Q: What does r²SCAN with spin-orbit coupling, by independent particles and with the shift to HSE06's gap, at long wavelengths give for orthorhombic NaSbTeSe (space group P212121) (gap: HSE06, wavelength: 589, thickness: 500)?
A: The n(0) (IPA, with SOC) is 4.35 and the static birefringence Δn (IPA, with SOC) is 2.885.

Task: estimate the PBE with spin-orbit coupling, by independent particles and with the shift to HSE06's gap, at long wavelengths result for cubic ZnTe (space group F-43m) (gap: HSE06, wavelength: 589, thickness: 500).
Answer: n(0) (IPA, with SOC) 2.79 and static birefringence Δn (IPA, with SOC) 0.000